Relaxed structures from a DFT study of an ordered monolayer of the carboxylic acid C13H10O2 (R-COOH → RCOO* + H*, R = biphenyl-4-yl, H* on a surface anion) on bare AlN(10-10)

They can include metastable forms, forms that only their symmetry keeps from distorting, and reference structures, such as a clean host or a free molecule. Many lattices were held, and may come from another functional. Learned potentials proposed many of the starting structures, and made any amorphous part.

A slab (24 Al, 26 C, 20 H, 24 N and 4 O atoms), relaxed in rev-vdW-DF2 with the first 24 atoms held:
98
Lattice="-7.8182 1.4622 0 -0.3952 -5.8486 0 0 0 42" pbc="T T F"
N -2.651 -4.917 1
N -7.731 -1.993 1
N -4.993 -0.531 1
Al -6.907 -3.536 1.201
Al -4.17 -2.074 1.201
Al -1.432 -0.612 1.201
Al -1.557 -3.671 1.763
N -5.19 -3.458 1.84
N -2.452 -1.996 1.84
Al -6.638 -0.746 1.763
Al -3.9 0.716 1.763
N -7.532 0.928 1.84
N -1.293 -4.165 3.64
N -6.374 -1.241 3.64
N -3.636 0.221 3.64
Al -0.405 -5.829 3.68
Al -5.485 -2.905 3.68
Al -2.747 -1.443 3.68
Al -2.936 -4.384 4.512
N -6.57 -4.168 4.535
Al -0.198 -2.921 4.512
N -3.832 -2.706 4.535
N -1.094 -1.244 4.535
Al -5.279 0.003 4.512
N -2.657 -4.889 6.327
Al -6.854 -3.644 6.343
N -7.749 -1.97 6.343
Al -1.372 -0.72 6.342
N -5.01 -0.51 6.329
Al -4.107 -2.184 6.351
Al -4.309 -5.1 7.212
N -5.22 -3.43 7.232
N -2.45 -1.965 7.235
Al -6.646 -0.731 7.245
Al -1.577 -3.645 7.25
N -7.545 0.95 7.254
Al -0.413 -5.835 9.042
N -3.624 0.228 8.992
N -1.303 -4.179 9.088
Al -5.432 -2.9 9.061
Al -2.781 -1.466 9.051
N -6.375 -1.244 9.077
Al -3.025 -4.294 9.893
N -6.553 -4.211 9.896
Al -0.204 -2.928 9.946
N -3.836 -2.681 9.884
N -1.088 -1.267 9.905
Al -5.221 -0.017 9.905
H -6.711 -3.881 10.862
H -1.192 -1.008 10.902
O -3.075 -4.983 11.624
O -7.726 -2.053 11.637
O -4.708 -0.168 11.672
C -3.588 0.175 12.212
O -0.314 -1.614 12.794
C -7.804 -1.347 12.758
H -6.859 -3.959 13.09
H -4.6 -1.998 13.448
C -3.319 -0.266 13.587
H -2.339 -4.5 14
C -6.955 -3.397 14.021
C -7.456 -2.088 14.011
C -3.911 -1.435 14.082
C -2.416 0.445 14.39
C -6.595 -4.006 15.222
H -0.202 -1.871 15.222
C -7.621 -1.425 15.234
H -5.804 0.825 15.178
C -3.585 -1.895 15.352
H -4.047 -2.822 15.692
C -2.121 -0.002 15.67
C -2.683 -1.193 16.179
H -1.806 -5.27 16.259
C -7.285 -2.043 16.432
C -6.748 -3.347 16.461
H -5.187 0.032 16.868
H -3.477 -3.543 17.394
H -7.438 -1.482 17.355
C -2.324 -1.698 17.526
C -6.364 -3.987 17.748
C -5.381 0.582 17.79
C -2.823 -2.925 18.011
H -1.052 -0.013 18.054
C -1.472 -0.966 18.377
C -6.573 -3.332 18.979
H -7.028 -2.341 19.01
H -4.58 -1.014 18.997
C -5.03 -0.019 19.001
C -2.506 -3.383 19.289
H -2.924 -4.331 19.634
C -1.147 -1.427 19.651
C -1.668 -2.635 20.119
C -6.21 -3.925 20.188
C -5.245 0.649 20.208
H -0.476 -0.833 20.277
H -6.379 -3.382 21.122
H -1.418 -2.996 21.12
H -4.964 0.18 21.155

A slab (24 Al, 26 C, 20 H, 24 N and 4 O atoms), relaxed in rev-vdW-DF2 with the first 24 atoms held:
98
Lattice="8.2133 4.3864 0 -2.3426 4.3864 0 0 0 42" pbc="T T F"
N 0.482 2.393 1
N 3.22 3.856 1
N 5.958 5.318 1
Al 1.306 0.851 1.201
Al 4.044 2.313 1.201
Al 6.782 3.775 1.201
Al -1.162 2.178 1.763
Al 1.576 3.64 1.763
N -2.057 3.853 1.84
Al 4.313 5.102 1.763
N 0.681 5.315 1.84
N 3.419 6.777 1.84
N -0.898 1.683 3.64
N 1.839 3.146 3.64
N 4.577 4.608 3.64
Al -0.01 0.019 3.68
Al 2.728 1.481 3.68
Al 5.466 2.944 3.68
Al 0.197 2.927 4.512
Al 2.935 4.389 4.512
N -0.699 4.605 4.535
Al 5.672 5.851 4.512
N 2.039 6.067 4.535
N 4.776 7.529 4.535
Al 1.362 0.744 6.338
N 0.458 2.412 6.326
Al 6.834 3.665 6.348
N 3.217 3.882 6.327
N 5.945 5.346 6.346
Al 4.108 2.201 6.35
Al -1.173 2.203 7.243
Al 1.565 3.666 7.206
N 0.655 5.33 7.221
N 3.413 6.811 7.247
N -2.07 3.881 7.254
Al 4.295 5.126 7.257
Al 2.793 1.493 9.041
N 1.843 3.129 8.983
Al 8.197 4.41 9.035
N -0.89 1.695 9.093
Al 5.409 2.898 9.082
N 4.579 4.603 9.079
Al 0.24 2.961 9.895
Al 2.877 4.428 9.894
N -0.692 4.591 9.899
Al 5.653 5.86 9.946
N 2.042 6.03 9.891
N 4.77 7.526 9.89
H -0.858 4.829 10.889
H 4.664 7.827 10.873
O 0.851 2.652 11.606
O 2.881 3.677 11.61
O 5.825 5.37 11.682
C 2.034 2.858 12.096
O 6.232 7.45 12.477
H 2.124 6.245 12.688
C 6.041 6.236 12.664
C 2.409 2.074 13.284
H 5.632 3.634 13.429
C 1.39 6.04 13.473
C 6.067 5.652 14.035
H 0.399 2.035 14.059
C 1.432 1.731 14.225
C 5.87 4.286 14.269
C 1.731 5.321 14.616
H 2.767 4.992 14.728
H 6.502 7.553 14.932
C 6.364 6.487 15.121
C 1.788 1.051 15.38
C 6.015 3.765 15.552
C 0.777 5.04 15.618
H 3.547 7.077 15.689
H 1.004 0.837 16.108
H 3.14 3.759 16.267
C 6.515 5.963 16.4
C 6.374 4.58 16.644
C 1.155 4.395 16.898
C 2.422 3.808 17.089
H 6.755 6.648 17.215
H 3.518 6.405 17.545
H -0.715 4.857 17.908
C 6.636 4.005 17.987
C 0.267 4.392 17.993
C 2.784 3.261 18.32
C 3.98 7.052 18.294
H 3.773 2.814 18.441
H -0.689 1.426 18.81
C 7.241 4.775 19
C 0.626 3.836 19.22
C 1.891 3.271 19.393
C 4.245 6.513 19.552
H 3.99 5.469 19.749
H -0.091 3.859 20.046
C 7.504 4.239 20.26
H 2.181 2.836 20.353
C 4.834 7.298 20.546
H -0.244 0.482 21.023
H 5.043 6.875 21.53

A slab (24 Al, 26 C, 20 H, 24 N and 4 O atoms), relaxed in rev-vdW-DF2 with the first 24 atoms held:
98
Lattice="-7.8182 1.4622 0 -0.3952 -5.8486 0 0 0 42" pbc="T T F"
N -2.651 -4.917 1
N -7.731 -1.993 1
N -4.993 -0.531 1
Al -6.907 -3.536 1.201
Al -4.17 -2.074 1.201
Al -1.432 -0.612 1.201
Al -1.557 -3.671 1.763
N -5.19 -3.458 1.84
N -2.452 -1.996 1.84
Al -6.638 -0.746 1.763
Al -3.9 0.716 1.763
N -7.532 0.928 1.84
N -1.293 -4.165 3.64
N -6.374 -1.241 3.64
N -3.636 0.221 3.64
Al -0.405 -5.829 3.68
Al -5.485 -2.905 3.68
Al -2.747 -1.443 3.68
Al -2.936 -4.384 4.512
N -6.57 -4.168 4.535
Al -0.198 -2.921 4.512
N -3.832 -2.706 4.535
N -1.094 -1.244 4.535
Al -5.279 0.003 4.512
N -2.673 -4.897 6.326
Al -4.115 -2.176 6.342
N -7.739 -1.974 6.336
Al -1.377 -0.718 6.333
N -5 -0.496 6.346
Al -6.841 -3.652 6.353
Al -1.579 -3.655 7.221
N -5.19 -3.419 7.249
N -2.467 -1.968 7.233
Al -6.644 -0.725 7.247
N -7.557 0.94 7.217
Al -4.301 -5.096 7.264
Al -8.184 -4.361 9.021
N -1.334 -4.182 9.011
Al -2.748 -1.432 9.012
Al -5.513 -2.943 9.079
N -6.355 -1.242 9.077
N -3.618 0.228 9.102
N -6.603 -4.157 9.878
N -3.794 -2.699 9.904
Al -8.018 -1.515 9.865
N -1.067 -1.303 9.852
Al -5.334 0.105 9.936
Al -2.944 -4.378 10.039
H -1.195 -1 10.826
H -4.04 -2.377 10.852
O -1.9 -4.946 11.57
O -0.239 -3.42 11.667
O -5.001 -0.528 11.691
O -4.283 -4.444 11.84
C -0.834 -4.477 12.097
C -4.298 0.336 12.366
H -1.142 -1.076 13.112
C -8.132 -3.685 13.306
H -4.63 -2.004 13.744
C -0.407 -0.546 13.721
H -6.79 -2.071 13.76
C -3.919 0.027 13.767
H -3.423 -3.888 14.047
C -7.182 -3.032 14.1
C -4.134 -1.232 14.336
C -3.628 -4.853 14.513
C -7.799 0.36 14.92
H -0.399 -2.067 15.211
C -6.777 -3.585 15.308
C -3.685 -1.502 15.627
C -3.194 -5.125 15.802
C -6.888 1.029 15.763
H -6.058 -3.026 15.907
H -3.848 -2.501 16.031
H -2.655 -4.347 16.346
C -3.013 -0.535 16.398
H -7.708 -1.33 16.943
C -6.504 0.476 17.087
H -5.608 -3.716 17.635
C -7.021 -0.747 17.559
C -2.538 -0.827 17.772
H -1.675 -4.911 17.947
C -6.03 -4.673 17.946
H -3.647 -2.682 17.991
C -1.665 0.047 18.448
C -2.955 -1.981 18.462
C -6.689 -1.237 18.82
H -7.115 -2.187 19.155
C -5.302 0.689 19.208
C -5.828 -0.523 19.656
H -5.013 -4.59 19.843
C -2.536 -2.241 19.765
C -1.255 -0.204 19.755
H -0.965 -5.357 20.247
H -2.879 -3.149 20.269
C -1.689 -1.349 20.425
H -5.565 -0.908 20.644
H -1.359 -1.551 21.446

A slab (16 Al, 13 C, 10 H, 16 N and 2 O atoms), relaxed in rev-vdW-DF2 with the first 16 atoms held:
57
Lattice="-5.0804 2.9243 0 -0.3952 -5.8486 0 0 0 42" pbc="T T F"
N -4.994 -0.531 1
N -2.256 0.931 1
Al -4.17 -2.074 1.201
Al -1.432 -0.612 1.201
Al -1.557 -3.671 1.763
N -2.452 -1.996 1.84
Al -3.9 0.716 1.763
N -4.794 2.39 1.84
N -1.293 -4.165 3.64
N -3.636 0.221 3.64
Al -0.405 -5.829 3.68
Al -2.747 -1.443 3.68
Al -2.936 -4.384 4.512
Al -0.198 -2.921 4.512
N -3.832 -2.706 4.535
N -1.094 -1.244 4.535
Al -1.374 -0.717 6.342
N -5 -0.509 6.336
N -2.274 0.958 6.331
Al -4.11 -2.19 6.352
Al -1.576 -3.638 7.216
N -2.462 -1.953 7.244
N -4.814 2.4 7.235
Al -3.908 0.736 7.251
N -1.3 -4.18 9
Al -5.44 -2.905 9.044
Al -2.781 -1.474 9.073
N -3.623 0.228 9.111
Al -2.959 -4.261 9.889
Al -0.214 -2.968 9.895
N -3.849 -2.69 9.904
N -1.071 -1.286 9.898
H -1.238 -1.001 10.873
O -2.307 -4.706 11.607
O -0.359 -3.537 11.664
C -1.151 -4.448 12.105
H -3.692 -1.933 12.853
C -0.688 -5.297 13.221
C -4.394 -2.49 13.478
H -2.276 -0.125 13.747
C -1.208 -0.22 13.956
C -3.947 -3.368 14.458
H -2.872 -3.49 14.619
C -0.754 -1.078 14.95
C -4.457 1.709 15.212
H -1.479 -1.63 15.554
H -0.415 -3.648 15.847
C -3.979 0.771 16.251
C -4.645 -0.447 16.476
H -2.718 -3.835 16.889
C -2.847 1.066 17.034
C -4.199 -1.336 17.453
H -4.719 -2.286 17.595
C -2.403 0.178 18.013
C -3.077 -1.028 18.227
H -1.528 0.432 18.617
H -2.726 -1.727 18.99

A slab (16 Al, 13 C, 10 H, 16 N and 2 O atoms), relaxed in rev-vdW-DF2 with the first 16 atoms held:
57
Lattice="5.4756 2.9243 0 -2.3426 4.3864 0 0 0 42" pbc="T T F"
N 0.482 2.393 1
N 3.22 3.856 1
Al 1.306 0.851 1.201
Al 4.044 2.313 1.201
Al -1.162 2.178 1.763
Al 1.576 3.64 1.763
N -2.057 3.853 1.84
N 0.681 5.315 1.84
N -0.898 1.683 3.64
N 1.839 3.146 3.64
Al -0.01 0.019 3.68
Al 2.728 1.481 3.68
Al 0.197 2.927 4.512
Al 2.935 4.389 4.512
N -0.699 4.605 4.535
N 2.039 6.067 4.535
Al 1.358 0.742 6.344
N 0.458 2.413 6.333
N 3.218 3.881 6.335
Al 4.11 2.2 6.351
Al 1.561 3.664 7.206
N 0.659 5.333 7.223
N -2.061 3.888 7.258
Al 4.298 5.127 7.26
Al 2.79 1.492 9.035
N 1.844 3.133 8.992
N -0.892 1.681 9.118
Al 5.419 2.897 9.087
Al 0.229 2.954 9.876
Al 2.863 4.44 9.896
N -0.688 4.59 9.903
N 2.035 6.045 9.9
H -0.825 4.869 10.885
O 0.8 2.652 11.627
O 2.812 3.712 11.631
C 1.987 2.867 12.105
H 2.167 6.787 12.851
C 2.423 2.025 13.236
C 1.451 6.271 13.496
H 0.435 1.384 13.781
C 1.503 1.292 13.998
C 1.885 5.425 14.51
H 2.961 5.322 14.659
C -0.397 4.849 15.021
C 0.977 4.701 15.31
H -1.147 4.312 15.604
H 3.571 4.07 16.003
C 1.447 3.815 16.406
C 2.82 3.601 16.641
H -0.535 3.29 17.134
C 0.54 3.151 17.257
C 3.262 2.762 17.662
H 4.336 2.605 17.801
C 0.981 2.31 18.277
C 2.347 2.107 18.488
H 0.247 1.812 18.916
H 0.352 5.822 19.278

A slab (16 Al, 13 C, 10 H, 16 N and 2 O atoms), relaxed in rev-vdW-DF2 with the first 16 atoms held:
57
Lattice="-5.0804 2.9243 0 -0.3952 -5.8486 0 0 0 42" pbc="T T F"
N -4.994 -0.531 1
N -2.256 0.931 1
Al -4.17 -2.074 1.201
Al -1.432 -0.612 1.201
Al -1.557 -3.671 1.763
N -2.452 -1.996 1.84
Al -3.9 0.716 1.763
N -4.794 2.39 1.84
N -1.293 -4.165 3.64
N -3.636 0.221 3.64
Al -0.405 -5.829 3.68
Al -2.747 -1.443 3.68
Al -2.936 -4.384 4.512
Al -0.198 -2.921 4.512
N -3.832 -2.706 4.535
N -1.094 -1.244 4.535
Al -4.115 -2.181 6.343
Al -1.37 -0.725 6.349
N -5.006 -0.503 6.331
N -2.271 0.949 6.335
Al -1.575 -3.638 7.216
N -2.481 -1.964 7.242
N -4.794 2.41 7.233
Al -3.913 0.732 7.251
N -1.281 -4.171 9
Al -0.04 -0.023 9.042
Al -2.699 -1.433 9.071
N -3.647 0.212 9.112
Al -2.894 -4.388 9.891
Al -0.284 -2.844 9.894
N -3.815 -2.745 9.88
N -1.096 -1.23 9.911
H -3.959 -2.444 10.852
O -0.253 -3.677 11.605
O -2.358 -4.527 11.67
C -1.151 -4.446 12.106
H -3.735 -1.969 13.054
C -0.765 -5.332 13.225
C -4.495 -2.558 13.574
H -2.389 -0.133 13.603
C -1.341 -0.254 13.884
C -4.124 -3.479 14.545
H -3.064 -3.627 14.765
C -0.967 -1.147 14.881
C -4.692 1.597 15.221
H -1.741 -1.696 15.425
H -0.767 -3.728 15.805
C -4.289 0.63 16.265
C -5.005 -0.565 16.46
H -3.008 -4.04 16.972
C -3.172 0.877 17.086
C -4.619 -1.48 17.439
H -5.177 -2.412 17.555
C -2.786 -0.039 18.064
C -3.507 -1.222 18.244
H -1.921 0.178 18.697
H -3.203 -1.942 19.008

A slab (40 Al, 26 C, 20 H, 40 N and 4 O atoms), relaxed in rev-vdW-DF2 with the first 40 atoms held:
130
Lattice="-13.2937 -1.4621 0 -0.3952 -5.8486 0 0 0 42" pbc="T T F"
N -5.389 -6.379 1
N -13.207 -4.917 1
N -2.651 -4.917 1
N -10.469 -3.455 1
N -7.731 -1.993 1
Al -12.383 -6.46 1.201
Al -9.645 -4.998 1.201
Al -6.907 -3.536 1.201
Al -4.17 -2.074 1.201
Al -1.432 -0.612 1.201
N -10.665 -6.383 1.84
Al -4.295 -5.133 1.763
N -7.927 -4.92 1.84
Al -12.113 -3.671 1.763
Al -1.557 -3.671 1.763
N -5.19 -3.458 1.84
Al -9.376 -2.209 1.763
N -13.008 -1.996 1.84
N -2.452 -1.996 1.84
Al -6.638 -0.747 1.763
N -4.031 -5.627 3.64
N -11.849 -4.165 3.64
N -1.293 -4.165 3.64
N -9.112 -2.703 3.64
N -6.374 -1.241 3.64
Al -10.961 -5.829 3.68
Al -0.405 -5.829 3.68
Al -8.223 -4.367 3.68
Al -5.485 -2.905 3.68
Al -2.747 -1.443 3.68
N -12.045 -7.092 4.535
Al -5.674 -5.846 4.512
N -9.308 -5.63 4.535
Al -2.936 -4.384 4.512
N -6.57 -4.168 4.535
Al -10.754 -2.921 4.512
Al -0.198 -2.921 4.512
N -3.832 -2.706 4.535
Al -8.017 -1.459 4.512
N -1.094 -1.244 4.535
Al -12.33 -6.566 6.34
N -5.398 -6.349 6.325
N -13.228 -4.894 6.33
N -2.655 -4.894 6.335
N -10.484 -3.447 6.324
Al -4.11 -2.178 6.343
Al -9.58 -5.122 6.354
Al -6.845 -3.645 6.358
N -7.739 -1.962 6.352
Al -1.373 -0.727 6.35
Al -7.031 -6.545 7.234
N -10.687 -6.382 7.23
Al -4.309 -5.097 7.218
N -7.944 -4.885 7.248
Al -12.137 -3.642 7.212
N -5.195 -3.414 7.244
Al -9.397 -2.208 7.219
N -13.018 -1.956 7.242
N -2.47 -1.985 7.236
Al -1.566 -3.65 7.252
Al -10.921 -5.835 9.036
N -4.03 -5.639 9
N -11.855 -4.189 8.995
Al -2.698 -1.442 9.046
Al -8.192 -4.401 9.133
N -1.279 -4.161 9.111
Al -5.516 -2.936 9.075
N -9.129 -2.734 9.07
N -6.331 -1.223 9.089
Al -0.049 -0.014 9.07
Al -8.067 -1.364 9.7
N -9.313 -5.659 9.898
Al -5.681 -5.714 9.905
Al -2.951 -4.423 9.896
N -6.569 -4.143 9.924
Al -10.787 -2.962 9.881
Al -0.218 -2.807 9.898
N -3.805 -2.743 9.896
N -11.632 -1.285 9.892
N -1.104 -1.235 9.906
H -12.197 -6.856 10.869
H -3.981 -2.464 10.872
O -5.025 -6.186 11.617
O -12.832 -4.731 11.609
O -10.893 -3.551 11.634
O -3.09 -4.997 11.658
C -3.864 -5.922 12.101
C -11.651 -4.497 12.063
H -9.067 -4.971 12.53
H -0.913 -0.453 12.765
C -11.106 -5.412 13.082
C -9.713 -5.564 13.18
C -2.967 -0.933 13.192
C -1.584 -1.034 13.401
H -13.035 -6.1 13.781
H -4.918 -1.673 13.757
C -11.951 -6.219 13.862
C -3.842 -1.738 13.94
C -9.182 -6.523 14.032
H -8.099 -6.666 14.06
C -1.089 -1.922 14.348
H -13.301 -3.489 14.468
C -11.011 -1.293 14.749
C -9.616 -1.474 14.842
C -3.34 -2.608 14.901
C -1.952 -2.721 15.121
H -11.678 -1.864 15.4
H -4.035 -3.203 15.499
H -10.699 -3.851 15.654
C -9.036 -2.464 15.774
H -2.954 -5.153 15.862
C -1.414 -3.652 16.137
C -9.732 -3.638 16.116
H -7.215 -1.341 16.119
C -7.764 -2.259 16.343
C -2.06 -4.868 16.424
H -13.021 -3.857 16.656
C -0.235 -3.344 16.843
C -9.179 -4.569 16.994
H -9.729 -5.484 17.227
C -7.208 -3.193 17.215
C -1.55 -5.739 17.386
C -7.914 -4.353 17.546
H -6.222 -3.01 17.649
H -1.668 -0.834 17.585
C -13.019 -5.678 17.803
C -0.381 -5.418 18.079
H -7.482 -5.086 18.23
H -12.108 -5.411 18.344
H -12.882 -1.716 18.833

A slab (40 Al, 26 C, 20 H, 40 N and 4 O atoms), relaxed in rev-vdW-DF2 with the first 40 atoms held:
130
Lattice="-1.9475 10.235 0 -7.8182 1.4622 0 0 0 42" pbc="T T F"
N -2.256 0.931 1
N -7.336 3.856 1
N -4.598 5.318 1
N -1.861 6.78 1
N -6.941 9.704 1
Al -6.512 2.313 1.201
Al -3.774 3.775 1.201
Al -1.037 5.237 1.201
Al -6.117 8.161 1.201
Al -3.379 9.623 1.201
Al -1.162 2.178 1.763
N -4.794 2.39 1.84
N -2.057 3.852 1.84
Al -6.243 5.102 1.763
Al -3.505 6.564 1.763
N -7.137 6.777 1.84
N -4.399 8.239 1.84
Al -8.585 9.489 1.763
Al -5.847 10.951 1.763
N -9.48 11.163 1.84
N -0.898 1.683 3.64
N -5.979 4.608 3.64
N -3.241 6.07 3.64
N -8.321 8.994 3.64
N -5.583 10.456 3.64
Al -0.01 0.019 3.68
Al -5.09 2.944 3.68
Al -2.352 4.406 3.68
Al -7.433 7.33 3.68
Al -4.695 8.792 3.68
Al -2.541 1.465 4.512
N -6.175 1.681 4.535
N -3.437 3.143 4.535
Al -7.621 4.389 4.512
Al -4.884 5.851 4.512
N -8.517 6.067 4.535
Al -2.146 7.314 4.512
N -5.78 7.529 4.535
N -3.042 8.991 4.535
Al -7.226 10.238 4.512
N -2.27 0.955 6.324
Al -3.72 3.664 6.35
N -7.34 3.879 6.335
Al -0.974 5.123 6.343
N -4.619 5.341 6.33
N -1.874 6.797 6.323
Al -3.327 9.516 6.341
Al -6.446 2.2 6.356
Al -6.054 8.046 6.355
N -6.947 9.733 6.357
Al -3.898 0.77 7.243
Al -1.177 2.204 7.211
N -2.062 3.88 7.223
Al -3.527 6.592 7.212
N -7.156 6.796 7.245
N -4.407 8.277 7.246
Al -8.611 9.501 7.215
N -9.502 11.17 7.229
N -4.811 2.431 7.254
Al -6.247 5.118 7.26
Al -7.784 1.481 9.036
N -0.893 1.662 8.997
Al -2.409 4.359 9.033
N -3.252 6.058 8.995
Al -5.054 2.934 9.146
N -5.972 4.618 9.115
Al -7.366 7.325 9.069
Al -4.729 8.751 9.078
N -8.337 8.962 9.071
N -5.535 10.462 9.099
Al -7.274 10.342 9.698
Al -2.535 1.581 9.925
N -6.174 1.658 9.886
N -3.417 3.146 9.924
Al -7.649 4.371 9.867
N -8.514 6.043 9.865
Al -4.899 5.954 9.919
Al -2.184 7.275 9.878
N -5.785 7.542 9.928
N -3.017 8.95 9.904
H -8.668 6.298 10.849
H -3.19 9.244 10.875
O -1.826 1.073 11.639
O -7.779 3.82 11.619
O -2.19 6.562 11.602
O -4.279 5.678 11.672
C -0.634 1.348 12.048
C -3.085 5.776 12.113
H -5.83 2.683 12.4
C -7.757 1.87 12.947
C -6.351 1.899 12.948
H -8.383 6.692 12.968
H -6.168 8.76 13.034
C -2.689 4.904 13.234
H -4.543 0.885 13.506
C -1.333 4.667 13.502
H -3.652 9.58 13.613
C -2.559 9.608 13.618
C -7.584 11.11 13.554
H -4.718 4.359 13.732
C -3.662 4.179 13.943
H -4.825 6.918 13.969
C -6.388 8.393 14.042
C -8.246 10.055 14.206
C -1.835 8.61 14.263
C -0.961 3.671 14.397
H -7.718 4.909 14.511
C -5.635 7.342 14.565
H -2.364 7.795 14.766
C -7.46 8.938 14.773
C -3.283 3.227 14.878
C -1.923 2.917 15.095
H -4.059 2.693 15.431
H -3.404 0.737 15.826
C -5.932 6.822 15.828
C -1.518 1.804 15.982
C -7.763 8.394 16.033
H -5.334 6.002 16.236
C -2.402 0.745 16.262
H -7.336 4.019 16.352
C -8.041 3.204 16.531
C -7.002 7.349 16.558
H -8.594 8.809 16.609
C -3.958 9.905 17.057
H -4.663 9.091 17.243
C -7.645 2.125 17.319
H -7.247 6.942 17.543
C -2.667 9.857 17.587
H -6.634 2.1 17.734
H -2.357 9.012 18.207

A slab (40 Al, 26 C, 20 H, 40 N and 4 O atoms), relaxed in rev-vdW-DF2 with the first 40 atoms held:
130
Lattice="-13.2937 -1.4621 0 -0.3952 -5.8486 0 0 0 42" pbc="T T F"
N -5.389 -6.379 1
N -13.207 -4.917 1
N -2.651 -4.917 1
N -10.469 -3.455 1
N -7.731 -1.993 1
Al -12.383 -6.46 1.201
Al -9.645 -4.998 1.201
Al -6.907 -3.536 1.201
Al -4.17 -2.074 1.201
Al -1.432 -0.612 1.201
N -10.665 -6.383 1.84
Al -4.295 -5.133 1.763
N -7.927 -4.92 1.84
Al -12.113 -3.671 1.763
Al -1.557 -3.671 1.763
N -5.19 -3.458 1.84
Al -9.376 -2.209 1.763
N -13.008 -1.996 1.84
N -2.452 -1.996 1.84
Al -6.638 -0.747 1.763
N -4.031 -5.627 3.64
N -11.849 -4.165 3.64
N -1.293 -4.165 3.64
N -9.112 -2.703 3.64
N -6.374 -1.241 3.64
Al -10.961 -5.829 3.68
Al -0.405 -5.829 3.68
Al -8.223 -4.367 3.68
Al -5.485 -2.905 3.68
Al -2.747 -1.443 3.68
N -12.045 -7.092 4.535
Al -5.674 -5.846 4.512
N -9.308 -5.63 4.535
Al -2.936 -4.384 4.512
N -6.57 -4.168 4.535
Al -10.754 -2.921 4.512
Al -0.198 -2.921 4.512
N -3.832 -2.706 4.535
Al -8.017 -1.459 4.512
N -1.094 -1.244 4.535
Al -12.329 -6.566 6.34
N -5.398 -6.349 6.325
N -13.227 -4.894 6.329
N -2.655 -4.894 6.335
N -10.484 -3.447 6.324
Al -4.11 -2.178 6.343
Al -1.373 -0.727 6.35
Al -9.58 -5.123 6.354
Al -6.846 -3.645 6.359
N -7.739 -1.962 6.352
Al -7.031 -6.544 7.235
N -10.686 -6.383 7.232
Al -4.309 -5.096 7.217
N -7.945 -4.885 7.25
Al -12.136 -3.642 7.211
N -5.195 -3.414 7.244
Al -9.397 -2.208 7.22
N -13.017 -1.956 7.242
N -2.47 -1.985 7.235
Al -1.565 -3.65 7.251
Al -10.921 -5.836 9.038
N -4.029 -5.639 8.999
N -11.854 -4.189 8.994
Al -2.698 -1.441 9.045
Al -8.191 -4.402 9.135
N -1.278 -4.16 9.109
Al -5.516 -2.935 9.074
N -9.128 -2.734 9.073
N -6.331 -1.223 9.089
Al -0.048 -0.014 9.069
Al -8.065 -1.364 9.703
N -9.313 -5.659 9.901
Al -5.68 -5.713 9.904
Al -2.95 -4.422 9.894
N -6.567 -4.143 9.924
Al -10.787 -2.964 9.883
Al -0.218 -2.807 9.894
N -3.804 -2.742 9.895
N -11.632 -1.286 9.892
N -1.104 -1.235 9.904
H -12.198 -6.855 10.869
H -3.981 -2.465 10.87
O -5.019 -6.183 11.614
O -12.836 -4.727 11.604
O -10.897 -3.547 11.638
O -3.082 -4.997 11.654
C -3.857 -5.921 12.098
C -11.664 -4.483 12.074
H -9.091 -4.923 12.66
H -0.906 -0.452 12.78
C -11.148 -5.37 13.132
C -2.965 -0.929 13.193
C -9.76 -5.505 13.297
C -1.583 -1.028 13.414
H -4.919 -1.665 13.741
H -13.101 -6.057 13.757
C -12.022 -6.166 13.891
C -3.846 -1.73 13.936
C -9.259 -6.434 14.201
H -8.178 -6.567 14.283
C -1.097 -1.909 14.373
H -13.31 -3.475 14.505
C -11.511 -7.062 14.823
C -3.353 -2.595 14.906
C -9.726 -1.374 14.987
C -1.968 -2.704 15.141
H -4.052 -3.189 15.499
H -11.805 -1.775 15.459
H -10.771 -3.794 15.697
H -2.97 -5.14 15.852
C -9.192 -2.336 15.974
C -1.445 -3.632 16.168
C -9.87 -3.535 16.258
C -2.094 -4.85 16.438
H -7.457 -1.138 16.472
H -13.072 -3.828 16.729
C -7.993 -2.07 16.663
C -0.288 -3.316 16.905
C -9.373 -4.431 17.204
C -1.609 -5.716 17.418
H -9.904 -5.368 17.39
C -7.499 -2.965 17.611
H -1.729 -0.812 17.606
C -13.097 -5.644 17.884
C -8.189 -4.149 17.888
C -0.463 -5.386 18.146
H -6.573 -2.734 18.142
H -12.204 -5.372 18.451
H -7.802 -4.852 18.629
H -12.984 -1.679 18.914
